Computed values

We ran r2SCAN+SOC on Rb2SiP4O13 [P-1] and found that its valence spin splitting is 0.00 meV, its valence spin splitting coefficient α is 0.00 eV Å, its conduction spin splitting is 0.00 meV and its conduction spin splitting coefficient α is 0.00 eV Å.

We ran r2SCAN on ScTa3C4 [Cmmm] and found that its mean Bader basin volume (Sc) is 8.5 Å³, its mean Bader basin volume (Ta) is 10.9 Å³ and its mean Bader basin volume (C) is 12.4 Å³.

We ran r2SCAN on PdNiV [Imm2] and found that its mean Bader basin volume (V) is 9.8 Å³, its mean Bader basin volume (Ni) is 12.3 Å³ and its mean Bader basin volume (Pd) is 16.2 Å³.

When Zn$_{3}$Pt$_{2}$Ca$_{4}$ [C2/m] is calculated with r2SCAN, the states at Fermi level with spin-orbit coupling is 0.47 per eV per atom and the cohesive energy with spin-orbit coupling is 3.16 eV/atom.

We ran r2SCAN on PtRh$_{2}$Ni [P4/mmm] and found that its net moment is 0.57 μB per atom.

When C$_{12}$S$_{2}$Cl$_{10}$ [C2/c] is calculated with r2SCAN+SOC, the valence spin splitting is 0.00 meV, the valence spin splitting coefficient α is 0.00 eV Å, the conduction spin splitting is 0.00 meV and the conduction spin splitting coefficient α is 0.00 eV Å.

When ScMnPd14 [P4/mmm] is calculated with r2SCAN, the site moments (Sc) is -0.04 μB and the site moments (Mn) is 4.20 μB.

When Ge(SO$_{4}$)$_{2}$·2H$_{2}$O [P2$_{1}$/c] is calculated with r2SCAN+rVV10 shifted to the HSE06 gap, the refractive index at long wavelengths is 1.64, the electronic permittivity is 2.69, the refractive index at 589 nm is 1.65, the birefringence at long wavelengths is 0.033, the birefringence at 589 nm is 0.033 and the Abbe number is 76.

When Ru$_{3}$VTi$_{4}$ [Pmmm] is calculated with r2SCAN, the energy of formation is -0.65 eV per atom.

We ran r2SCAN on CuSrO$_{2}$I [Cmcm] and found that its calculated band gap is 0.12 eV.

When K$_{5}$HCl$_{4}$ [R$\bar{3}$m] is calculated with r2SCAN+rVV10, the hole mass (in the ab plane) is 4.3 m_e.

We ran r2SCAN+rVV10 on SnZnSbAs [Cc] and found that its elastic constant (C44) is 40.7 GPa, its elastic constant (C55) is 40.8 GPa, its elastic constant (C66) is 20.3 GPa, its elastic constant (C15) is 0.1 GPa, its elastic constant (C25) is -0.2 GPa and its elastic constant (C35) is -0.2 GPa.

When Ru$_{2}$MgSr$_{3}$O$_{9}$ [P2$_{1}$/c] is calculated with r2SCAN, the electron mass (along b) is 2.2 m_e, the electron mass (at 5° from c) is 2.8 m_e and the electron mass (at 5° from the normal to the bc plane) is 11 m_e.

When Mg$_{3}$O$_{7}$C$_{2}$ [I$\bar{4}$2m] is calculated with r2SCAN, the bulk over shear modulus is 1.99, the longitudinal sound speed is 7.69 km/s, the transverse sound speed is 4.22 km/s, the mean sound speed is 4.70 km/s, the Debye temperature is 593 K and the minimum lattice thermal conductivity is 1.6 W/(m K).

When Np$_{2}$CaSrO$_{8}$ [P2/c] is calculated with HSE06, the calculated least direct gap is 3.07 eV.

We ran r2SCAN+rVV10 on La$_{3}$AsTe$_{2}$ [Immm] and found that its permittivity at 633 nm (ε1) is 4.6 and its permittivity at 633 nm (ε2) is 2.3.

We ran r2SCAN on AuRuLa$_{2}$ [P4/mmm] and found that its mean interband ε2 from 800 to 2500 nm is 26.

We ran r2SCAN+rVV10 on Y[B(OH)$_{4}$](SO$_{4}$)·2H$_{2}$O [P$\bar{1}$] and found that its nearest neighbours (H–O) is 0.97 Å, its nearest neighbours (B–O) is 1.45 Å, its nearest neighbours (S–O) is 1.47 Å and its nearest neighbours (Y–O) is 2.27 Å.

We ran HSE06 on UGa$_{2}$Br$_{6}$ [P2$_{1}$/c] and found that its calculated band gap is 2.62 eV.

When C$_{19}$H$_{12}$CoN$_{4}$O$_{4}$ [Cc] is calculated with r2SCAN+rVV10, the mean electron mass is 3.70 electron masses.

We ran r2SCAN on Ga$_{3}$Cu$_{2}$Eu [P6/mmm] and found that its plasma frequency is 4.36 eV, its rms Fermi velocity is 5.72 ×10⁵ m/s, its resistivity times mean free path is 15.6 ×10⁻¹⁶ Ω m², its lowest plasma frequency is 4.09 eV, its highest plasma frequency is 4.48 eV and its resistivity times mean free path along best axis is 15.0 ×10⁻¹⁶ Ω m².

We ran r2SCAN on ScCuBaSeS$_{2}$ [Cmcm] and found that its mean Bader basin volume (Ba) is 25.9 Å³, its mean Bader basin volume (Cu) is 13.0 Å³, its mean Bader basin volume (Sc) is 10.5 Å³, its mean Bader basin volume (Se) is 28.3 Å³ and its mean Bader basin volume (S) is 29.0 Å³.

When PtPd$_{2}$Sc$_{3}$ [P$\bar{3}$m1] is calculated with r2SCAN, the reflectance (450 nm) is 19 %, the reflectance (550 nm) is 42 %, the reflectance (633 nm) is 60 % and the reflectance (650 nm) is 63 %.

When Mn(SO$_{4}$)(OH)·2H$_{2}$O [P2$_{1}$/c] is calculated with r2SCAN+U+rVV10, the calculated least direct gap is 1.14 eV.